Calculated properties

Ba1 In5 Ir2 in Immm
functional: r2SCAN meta-GGA
enthalpy of formation: -0.4 eV per atom